DFT results

Crystal  Space group  System  Functional  Remark  Result
NiAs-type scandium monotelluride  -  -  r²SCAN + Boltzmann transport with electron-phonon scattering  this method missed its lab check on Hall coefficients for a constant mean free path; without dispersion, so weakly bound layers or chains may lie too far apart; so anisotropic that a polycrystal's value can lie far from the mean  ordinary weak-field Hall coefficient at 295 K (negative if electron-like) (field along a) -2.03 ×10⁻¹⁰ m³/C; ordinary weak-field Hall coefficient at 295 K (negative if electron-like) (field along c) 7.06 ×10⁻¹⁰ m³/C; ordinary weak-field Hall coefficient at 295 K (negative if electron-like) (averaged over directions) 0.997 ×10⁻¹⁰ m³/C; phonon-limited Hall mobility at 295 K (from the means over directions) 2.3 cm²/(V s)
gas-phase dissociation YH(OEt)2⁺ → YH(OEt)⁺ + OEt  -  -  ωB97M-V//ωB97X-D3(BJ)  not checked against measurements; a structure keeps a stray imaginary mode  dissociation energy at 0 K 2.25 eV
(2×1) phase of H-covered Si(001)  -  cell's unreacted Si-H bonds (14, held in place) around the step H* + H* → H2(g) (with one atom from each of two neighbouring top atoms that aren't dimerised (GeH-H and GeH-H); each site atom also has an outer H), cell area 2.4 nm²  PBEsol Born charges  not checked against measurements; rough, from few k-points  summed infrared intensity of their stretches (before the step, field normal to the surface) 180 km/mol
silicon vacancy close to the Si(001)/Si<sub>4</sub>O<sub>5</sub>N<sub>2</sub> interface  -  in Si, 3.3 Å from interface 2, site coordinated by 4 Si, E<sub>F</sub> at the Si VBM, chemical potential referenced to Si  HISS  one site in one model; includes a wider rearrangement of the stack; probably a metastable form; not converged with the cell's size; not checked against measurements  formation energy (charge 0) 3.81 eV
amorphous Si<sub>3</sub>N<sub>4</sub> film surface with NH<sub>2</sub> and NH site densities of 4.3 and 4.3 nm⁻², respectively  -  reaction N-H* + Hf(NMe2)4 → N-Hf(NMe2)3* + HNMe2 (Hf(NMe2)4 = tetrakis(dimethylamido)hafnium), 1.16 nm² supercell, gas pressure 10 Pa  transition-state theory on r²SCAN+rVV10  this method missed its lab check on sticking probabilities; crowded by its periodic images; includes a surface proton's move; its edge-sharing tetrahedra may be unusually reactive; one patch of a glass that a learned potential made; the adsorbed molecule has a nearly broken bond; the slab has a lower form  log10 of the net rate per site in s⁻¹, ignoring competing reactions (150 °C) 3.3; log10 of the net rate per site in s⁻¹, ignoring competing reactions (250 °C) 1.8; log10 of the net rate per site in s⁻¹, ignoring competing reactions (350 °C) 0.5; log10 of the net rate per site in s⁻¹, ignoring competing reactions (450 °C) -0.4
short-circuited Ru(0001)/Hf<sub>0.5</sub>Zr<sub>0.5</sub>O<sub>2</sub>(111)/Ru(0001) capacitor with a polar Pca2_1 film  -  6 cation planes thick, ordered alloy, hcp Ru strained to fit the film, abrupt single-domain model, polarization counted from cubic fluorite, with Y in place of all the outermost cations and 1/2 O removed for each outermost cation at its top interface, polarized away from the top interface, at the interface that the polarization points toward  r²SCAN+rVV10  not checked against measurements  distance from the film's outermost cations to the electrode's first plane 2.83 Å; buckling of the electrode's first plane 0.16 Å; Bader charge of the nearer half of the electrode -0.59 e/nm²; mean Bader charge of the film's outermost O -1.27 e; greatest height of the film's O beyond its outermost cations 0.82 Å
neutral F loss channel in DEA to gaseous BF(OH<sub>2</sub>) leaving B(OH<sub>2</sub>)⁻ as a loosely bound complex  -  -  ωB97M-V//ωB97X-D3(BJ)  not checked against measurements; the neutral has a lower form  thermochemical threshold energy at 0 K 1.94 eV
(10-14) twin boundary in WC-type WC  -  -  r²SCAN + Landauer transport  this method missed its lab check on pure metals' clean boundaries  specific resistance 9.13 fΩ m²; mean electron reflection probability 68.6 %; Landauer conductance per area 0.07515 ×10¹⁵ S/m²
amorphous In-Ga-Zn oxide (In:Ga:Zn = 10:1:1)  -  O atom (bonded to 2 In and 1 Zn; 2.99 Å from the defect) at interstitial H (charge -1; as H on metal; nearest metals In at 1.8 Å, In at 1.9 Å, Ga at 3.1 Å, Ga at 3.3 Å and In at 3.3 Å)  r2SCAN meta-GGA  not checked against measurements; a learned potential made the glass; usually not the lowest form at this charge; includes a lasting rearrangement of the glass; without the cell's charged background, about 0.2 eV higher per unit of positive charge; with the core hole its sign may differ  initial-state O 1s binding-energy shift (relative to its element's mean in the defect-free film) -0.58 eV; initial-state O 1s binding-energy shift (relative to the same atom without the defect) 0.01 eV
AlTi<sub>2</sub>N  P6<sub>3</sub>/mmc, no. 194  Al vacancy migration, host-atom diffusion  PBEsol on r²SCAN geometries  not checked against measurements; activation energies built on it missed their lab check  migration barrier (within the (001) plane) 0.76 eV
ZnInGaO4  R3m  Be on Zn's site, ordered model, neutral, 1e20 defects/cm³, 300 K, relaxation-time approximation  r²SCAN + T-matrix and Boltzmann transport  this method missed its lab check; the real, disordered material conducts heat much less well  phonon frequency (below which 50% of the heat is carried) 1.6 THz; phonon mean free path (below which 50% of the heat is carried) 220 nm
surface step Si<sub>2</sub>H<sub>6</sub>* + F* ⟶ SiH<sub>3</sub>SiH<sub>2</sub>* + HF* on RuSi(110) with the CsCl structure and mixed Ru/Si termination  -  -  RPBE//rev-vdW-DF2  an adsorbate has partly split  activation barrier from the separately adsorbed reactants 1.48 eV
alpha-quartz silicon dioxide  -  substitutional C on the O site, M<sub>tot</sub> = 2 μ_B at q = 0, M<sub>tot</sub> = 1 μ_B at q = -1  HSE06 hybrid DFT  such barriers missed their lab check, and real ones can be far lower  Marcus capture barrier (electron capture at charge 0) 0.37 eV
β-gallium(III) oxide  -  substitutional As on the O site, oxygen site having 3 gallium neighbours, mean distance 1.87 Å, excess of spin-up over spin-down worth 0 μB at charge +1 and 1 μB at charge 0, charge 0 relaxed to a metastable form  DD-r²SCAN  one charge is never the lowest (negative U); the host also self-traps holes; such values missed their lab check  emission width at 0 K (hole capture at charge 0) 0.53 eV
bare Ru(0001)  -  bis(ethylcyclopentadienyl)ruthenium adsorbed on a full inhibitor layer of butylphosphonic acid (bound by BuPO3H2 → PC4H10O3* + ½ H2; 5.7 per nm²), 1.57 nm² cell  r²SCAN+rVV10  the reference layer relaxed to a lower form  shortest distance from the molecule's H to an inhibitor's H 2.27 Å; height of the precursor's Ru above the undisturbed layer's top heavy atom 2.6 Å; net Bader charge of the adsorbed molecule 0.01 e
first intermediate in the aqueous cleavage of the Si-O bond of SiH(OH)2-OSiH3 (a cluster model of hydrogen silsesquioxane) by H3PO4  -  3 further explicit waters, etchant at 1 mol/L, associative path; at this point: adduct  B3LYP-D4/C-PCM  -  Si-O distance (bond to the leaving group) 1.661 Å
SiH<sub>2</sub>I<sub>2</sub>* → SiH<sub>2</sub>I* + I* on the Si/Ti-terminated C54-TiSi<sub>2</sub>(131) surface (lattice parameters a < b < c)  -  -  r²SCAN+rVV10//rev-vdW-DF2  not checked against measurements; an adsorbate has partly split  reaction energy (each species adsorbed separately) -1.14 eV
GaF<sub>3</sub>(01-12) with an extra GaF<sub>3</sub> formula unit  -  reaction Ga(CH3)* + 2 F* → GaF2(CH3)(g) at the added Ga atom (originally bonded to 6 F), 2.01 nm² surface cell  r²SCAN+rVV10  not checked against measurements  desorption energy of the etch product 3.00 eV
hydroxylated (-111) surface of monoclinic HfO<sub>2</sub> with 2.3 terminal and 2.3 bridging OH groups per nm²  -  O atom (in HHfI2O; bonded to H and Hf, and to Hf of the surface) of the adsorbed product of the step O-HfI3* + H2O → O-HfI2(OH)* + HI (earlier: HfI4 binds at O-H and loses I as HI), surface coverage 0.76 nm⁻²  HSE06 ΔSCF on r²SCAN+rVV10 geometries  not checked against measurements; the product may have lower forms  core-level O 1s binding-energy shift (relative to O bonded to 2 H in gaseous H2O) -2.98 eV
Si–O scission by H<sub>3</sub>PO<sub>4</sub>(aq) in Si(OH)<sub>3</sub>-OPO(OH)<sub>2</sub> (PSG cluster model)  -  microsolvated by 3 extra waters, 1 mol/L etchant, associative route  ωB97M-V/SMD//B3LYP-D4  this method missed its lab check  electronic energy of the reactant complex relative to the separated reactants -78.0 kJ/mol; electronic energy of the first transition state relative to the separated reactants (Si-O forms) -56.1 kJ/mol; electronic energy of the intermediate relative to the separated reactants (adduct) -58.6 kJ/mol; electronic energy of the second transition state relative to the separated reactants (Si-O breaks) -48.6 kJ/mol; electronic energy of the product complex relative to the separated reactants -74.4 kJ/mol
diamond-cubic Ge  Fd-3m  C on Ge's site, neutral  HSE06 (partly with r²SCAN force constants) + T-matrix and Boltzmann transport  the same calculation in r2SCAN missed its lab check  threshold defect concentration (lowering the lattice thermal conductivity at 300 K by 10%) 3e+19 cm⁻³; threshold defect concentration (lowering the lattice thermal conductivity at 300 K by 50%) 6.1e+20 cm⁻³
hydrogen-occupied oxygen vacancy (one H) in a-In-Ga-Zn-O, metal atomic ratio In:Ga:Zn = 5:1:6  -  site-averaged  HSE06 hybrid DFT  a learned potential made the glass; not checked against measurements  reaction energy per H of filling the vacancy from H2 gas (negative if favourable) (charge 0 when empty and +1 when filled, Fermi level at the conduction band minimum) -0.50 eV; reaction energy per H of filling the vacancy from H2 gas (negative if favourable) (charge +2 when empty and +1 when filled, Fermi level at the conduction band minimum) -0.21 eV
reaction Ir(EtCp)* + O* → Ir(cyclo[C(CHCH3)CHCHCHCH])* + OH* on Ir(111)  -  -  optB88-vdW//rev-vdW-DF2  this method puts whole depositions too far uphill  reaction energy (each species adsorbed separately) 0.48 eV
the gas-phase ion-pair formation e⁻ + InCl3(NMe3) → InCl2(NMe3)⁺ + Cl⁻ + e⁻  -  -  r²SCAN-D4//ωB97X-D3(BJ)  not checked against measurements  thermochemical threshold energy at 0 K 7.23 eV